| Formula | Space group | Case | Theory | Remark | Result |
|---|---|---|---|---|---|
| Al(N(CH3)2)(Me-amd) adsorbed on Al-terminated RuAl(100) | - | Me-amd: N,N'-dimethylacetamidinate | optB88-vdW//rev-vdW-DF2 | the same calculation in rev-vdW-DF2 missed its lab check | formation energy taking Al(s), CH₄(g), NH₃(g) and H₂(g) as the reference states 3.06 eV |
| freestanding HfO₂ membrane with (100) faces and 6 cation layers, derived from the antipolar orthorhombic Pbca polymorph | - | indices based on a 10.0 × 5.2 × 5.0 Å unit cell, bare surfaces | LDA on r2SCAN+rVV10 geometries | not checked against measurements | surface energy (mean of both faces) 2.2 J/m²; energy above the bulk monoclinic (P21/c) polymorph 622.0 meV per cation; bulk energy of the parent phase with respect to monoclinic P21/c bulk 28.9 meV per cation; vacuum-level difference ΔE_vac between the two sides (absolute value) 0.00 eV |
| P21/c monoclinic ZrO₂ with 12.5% Y and 6.25% Ti cation-site substitution and 3.12% compensating O-site vacancies | - | zero stress, one Zr₂₆Y₄Ti₂O₆₂ special quasirandom structure (SQS) | LDA | not checked against measurements; the polar phase is strongly distorted | relative energy with respect to the ferroelectric Pca2_1 phase -10.6 meV per formula unit |
| gas-phase dissociative electron attachment e⁻ + GeMe2F2 → GeMe2F⁻ + F | - | - | PBE0-D3(BJ)//ωB97X-D3(BJ) | not checked against measurements | thermochemical threshold at 0 K 3.92 eV |
| the aqueous cleavage of the Si-O bond of SiF3-OSi(OH)3 (a cluster model of SiO2) by water (helped by H2PO4⁻) | - | 3 further explicit waters, etchant at 1 mol/L, associative path | r2SCAN-D4/SMD//B3LYP-D4 | this method missed its lab check; the change with temperature is unreliable; a lower path may exist | log10 of the Eyring rate constant per bond (s⁻¹) at 80 °C and 1 M etchant 5.6; log10 of the Eyring rate constant per bond (s⁻¹) at 160 °C and 1 M etchant 7.1 |
| germanium (Ge) | Fd-3m | Fe interstitial at the (111) intrinsic stacking fault, net charge 0, measured from its minimum-energy position in the bulk | HSE06 on r2SCAN geometries (VASP) | not checked against measurements | E_site at d = 1.6 Å from the fault center (next to 6 Ge) -0.036 eV |
| fluorinated monoclinic ZrO2(-111), with 18.0 F per nm² | - | etch step HF(g) → F (on 1 Zr) + H (on 1 O) (HF splitting its H-F bond, starting over Zr and O), simulation cell of 1.33 nm² | HSE06-D3(BJ)//r2SCAN+rVV10 | the surface is metastable, as it has a lower form | theoretical thin-slab energy gap before the reaction step, taking surface states into account 5.85 eV; E_HOMO − E_vac of the slab before reaction -10.5 eV; slab LUMO energy vs. vacuum before the reaction step -4.65 eV; theoretical energy gap E_g of the thin slab with its surface states at the transition state 5.78 eV |
| clean NiAl(110) | - | surface Ni atom (bonded to 6 Al and 4 Ni, and to C of the adsorbate; level with the adsorbate-free surface's top heavy atom) beside reacted Cr(CO)6 (split into C5CrO5 (on Al and Ni) and CO (on Ni)), coverage = 1.08/nm2 | PBEsol ΔSCF on r2SCAN+rVV10 geometries | its lab check passed, but had no case like this; other products may be lower | Ni 2p3/2 BE (vs. E_F, one-point calibration to experiment) 853.74 eV; Ni 2p3/2 relative binding energy (substrate line set to zero) 0.87 eV |
| amorphous Si₃N₄, surface groups: 4.3 NH₂/nm² + 4.3 NH/nm² | - | reaction N-H* + Hf(MeCp)2Me(OMe) → N-Hf(MeCp)2(OMe)* + CH4 (Hf(MeCp)2Me(OMe) = methoxo(methyl)bis(methylcyclopentadienyl)hafnium) at a full inhibitor layer of acetic acid (bound by AcOH + NH2* → C2H3O2* + NH3; 4.3 per nm²), less one molecule per cell,, 1.16 nm² surface unit cell, gas-phase pressure of 10 Pa | transition-state theory on ωB97M-V//r2SCAN+rVV10 | not checked against measurements; a spectator ligand has slipped on or left its metal; its edge-sharing tetrahedra may be unusually reactive; one patch of a glass that a learned potential made; the slab has a lower form; with estimated vibrations | log10 of the net rate per site in s⁻¹ at 150 °C, ignoring competing reactions -17.2; log10 of the net rate per site in s⁻¹ at 250 °C, ignoring competing reactions -14.8; log10 of the net rate per site in s⁻¹ at 350 °C, ignoring competing reactions -13.2 |
| SiH₂N(CH₃)₂* dissociation to SiHN(CH₃)₂* + H* at the (110) surface of molybdenum | - | - | r2SCAN+rVV10//rev-vdW-DF2 | the same calculation in rev-vdW-DF2 missed its lab check | forward barrier E_a,fwd, referenced to the adsorbed reactant 0.20 eV |
| SiCl₃ adsorbate on Rh(211) | - | - | RPBE//rev-vdW-DF2 | the same calculation in rev-vdW-DF2 missed its lab check; some starts fell apart, so it may be short-lived | ΔE_f (vs. HCl(g), SiH₄(g), H₂(g)) -2.86 eV |
| ZB GaN:Zn (Zn on 12.5% of cation sites, compensating V_N on 4.17% of N sites) | - | zero stress, one Ga₄₂Zn₆N₄₆ special quasirandom structure (SQS) | HSE06 on r2SCAN+rVV10 geometries | not checked against measurements | valence-band maximum relative to that of the wurtzite phase, aligned at the anions -0.04 eV; CBM relative to wurtzite CBM (aligned at the anions) 0.00 eV |